Crystal; Space group; System; Functional; Remark; Result
the gas-phase dissociative electron attachment e⁻ + SnMe3(CH2SiMe3) → SnMe3 + CH2SiMe3⁻; -; -; r2SCAN-D4//ωB97X-D3(BJ); not checked against measurements; thermochemical threshold Eth(0 K) 2.04 eV
bare (0001) face of ruthenium; -; "reaction HfCl4 → HfCl3* + Cl* at a full inhibitor layer of iodoethane (bound by EtI → C2H4* + I* + ½ H2; 2.5 per nm²), in-plane cell area 1.57 nm²"; r2SCAN+rVV10; "an unconfirmed saddle; the inhibitors move aside, over an unknown barrier"; "reacting Hf–Cl bond distance at the saddle point 3.07 angstrom; reacting Hf–Ru bond distance at the saddle point 2.63 angstrom; reacting Cl–Ru bond distance at the saddle point 3.26 angstrom"
loss of O⁻ from VO2F on gas-phase electron attachment to leave neutral VOF; -; -; CCSD(T)//ωB97X-D3(BJ); "not checked against measurements; some of this molecule's thresholds have a large triples correction"; thermochemical threshold Eth(0 K) 4.53 eV
amorphous Si3N4 surface with 4.3 NH2 nm⁻² and 4.3 NH nm⁻²; -; reaction N-H* + EtI → N-C2H5* + HI (EtI = iodoethane), in-plane cell area 1.16 nm²; HSE06-D3(BJ)//r2SCAN+rVV10; "not checked against measurements; its edge-sharing tetrahedra may be unusually reactive; one patch of a glass that a learned potential made; the slab has a lower form"; reaction energy including product desorption, relative to the separated reactants 0.20 eV
gas-phase silylation Pt(MeCp)(CH3)3 + SiH2Cl2 → Pt(SiHCl2)(MeCp)(CH3)2 + CH4; -; -; r2SCAN-D4//ωB97X-D3(BJ); "not checked against measurements; DFT didn't confirm the whole path; part of the path wasn't followed, so the barrier may be higher"; H(TS) − ΣH(isolated starting reactants) at 298 K for step 2 of 2 on the singlet path 83.7 kJ mol⁻¹
the gas-phase dissociation SnOBr2⁺ → SnBr2 + O⁺; -; -; ωB97M-V//ωB97X-D3(BJ); not checked against measurements; reaction energy for dissociation at 0 K 6.63 eV
the reaction CH3N(CH2)NH2* → CH3N(CH)NH2* + H* on W(110); -; -; rev-vdW-DF2; not checked against measurements; reaction energy E_rxn, non-interacting separate adsorbates -0.71 eV
CH3C(CH2)N* → CH3CCH2* + N* on the Al-terminated θ-CuAl2(001) surface; -; -; r2SCAN+rVV10//rev-vdW-DF2; not checked against measurements; reaction energy E_rxn, non-interacting separate adsorbates -0.37 eV
low-density a-InGaZnO4 (ρ = 5.24 g/cm³); -; "O atom (bonded to 2 Ga and 1 Zn; 3.32 Å from the defect) at interstitial H (charge -1; as H on metal; nearest metals Zn at 1.8 Å, In at 1.9 Å, In at 2.8 Å, Ga at 2.8 Å and In at 3.1 Å)"; HSE06 on r2SCAN geometries; "such values missed their lab check; a learned potential made the glass; usually not the lowest form at this charge"; nuclear quadrupole coupling constant C_Q of ¹⁷O 5.28 MHz
SiHCl3 + CH3OH → SiCl3OCH3 + H2 (gas-phase protonolysis); -; -; PW6B95-D3(BJ)//ωB97X-D3(BJ); -; H(products) − H(reactants) at 298 K -104.0 kJ mol⁻¹
gaseous Ir(NH2)2⁻; -; singlet, anion of: diamidoiridium; r2SCAN-D4//ωB97X-D3(BJ); -; S–T gap E_triplet − E_singlet (without ZPVE) 0.40 eV
rutile TiO2 with 2 Ga_Ti and 1 V_O per 8-f.u. cell; -; epitaxial (001) film at a biaxial strain of 0%, most stable of the arrangements tested, Cm phase; r2SCAN+rVV10; not checked against measurements; "effective CN of Ti atoms 5.6; maximum deviation of titanium from its ideal crystallographic position 0.31 angstrom; maximum deviation of oxygen from its ideal crystallographic position 0.24 angstrom"
reaction Ti(NH3)Cp2* → Ti(NH3)(Cp)* + (Cp)* on N/Ti-terminated TiN(100); -; -; harmonic transition-state theory on RPBE//rev-vdW-DF2; DFT didn't follow the whole path; "log10 of the forward rate coefficient in s⁻¹ at 200 °C 10.7; log10 of the forward rate coefficient in s⁻¹ at 300 °C 11.2; log10 of the forward rate coefficient in s⁻¹ at 400 °C 11.5; log₁₀(k_−1/s⁻¹), reverse step, per site with θ = 1 for each reacting adsorbate, T = 300 °C 8.7"
C on O's site in a stack of monoclinic HfO2(010) between Pt(111) electrodes; -; distance to the outermost electrode plane 1.3 Å, interface 1, neighbours: 2 Hf, 1 Pt, sheet density 9.4×10¹³ cm⁻²; HSE06; "one site in one model; the defect moves or rebonds away from this site; run without spin"; "electrons donated by the defect to the electrode (Bader) 0.29; Bader charge of the C atom -0.68 e"
Nb on W's site in free-standing monolayer WS2 (2H) under 4% biaxial tension; -; -; dielectric-dependent range-separated hybrid r2SCAN; such values missed their lab check; "(0/-) thermodynamic transition level above the valence band edge 0.85 eV; (0/-) thermodynamic transition level below the conduction band edge 1.06 eV; vacuum-referenced (0/-1) charge transition level -5.32 eV"
diamond cubic Si; Fd-3m; interstitial Zr, charge +2, spin 1, about C3v symmetry; r2SCAN on HSE06 geometries; -; "total net spin on silicon atoms 1.38 electrons; total net spin on zirconium atoms 0.62 electrons"
wurtzite GaN with Zn on 16.7% of the cation sites and Ge on 16.7% of the cation sites; -; stress-free, one quasi-random Ga32Zn8Ge8N48 cell; LDA; the same calculation in r2SCAN+rVV10 missed its lab check; "ε∞,⊥ 5.99; ε∞ parallel to c 6.20"
gaseous Mo(MeCp); -; name: (methylcyclopentadienyl)molybdenum; ωB97M-V//ωB97X-D3(BJ); -; ground-state spin multiplicity (2S + 1) 6
RbGa7; R-3m; r2SCAN structure; r2SCAN; -; mean Fermi velocity vF 6.23 ×10⁵ m/s
Al-site Mo at the [1-10] symmetric tilt Σ3 (112) grain boundary in CsCl-type NiAl; -; one solute per 0.80 nm² of boundary area; r2SCAN; not checked against measurements; "Rice-Wang change in work of separation per solute atom, solute at its most stable site on either fracture surface (negative if embrittling) -0.28 eV; segregation-induced change in ideal work of fracture per unit area, solute at its most stable site on either fracture surface -0.06 J/m2; free-surface segregation energy ΔE_seg^FS in NiAl, relative to the solute on a substitutional bulk site, for the most stable site on either fracture surface (negative = segregation favored) -0.55 eV"
the gas-phase dissociative electron attachment e⁻ + GeMe3(NHtBu) → GeMe2(NHtBu)⁻ + CH3; -; -; PBE0-D3(BJ)//ωB97X-D3(BJ); not checked against measurements; thermochemical threshold Eth(0 K) 1.99 eV
InAs; -; substitutional Sn impurity at the In site (Sn_{In}), defects of charge +1 at 1 × 10²⁰ cm⁻³, no scattering by free electrons or holes; PBEsol (partly with r2SCAN force constants) + T-matrix and Boltzmann transport; "the same calculation in r2SCAN missed its lab check on dopants that give free carriers; the defect's scattering is probably a little low; the host's gap nearly or wholly closes in this functional"; "loss of lattice thermal conductivity (LTC) at 300 K 8.9 %; increase in thermal resistivity at 300 K 4.7 m K/kW"
AlN in the zinc blende structure with compensating vacancy concentrations of 2.08% on the cation sublattice and 2.08% on the nitrogen sublattice; -; no external stress, supercell composition Al47N47; r2SCAN+rVV10; -; "mean Bader charge on Al atoms 2.49 e; mean Bader charge on N atoms -2.49 e"
amorphous Al2O3 with 7.2 OH per nm²; -; "reaction [C6H6N]* + Mo(C6H6)2 → [C6H6N]Mo(C6H6)* + C6H6 at a full inhibitor layer of aniline (bound by aniline + OH* → C6H6N* + H2O; 4.5 per nm²), less one molecule per cell,, 1.11 nm² cell"; r2SCAN+rVV10; "not checked against measurements; from a constrained structure, not a true saddle; one patch of a glass that a learned potential made; the slab has a lower form; the true top may be higher"; activation barrier relative to the adsorbed state 2.60 eV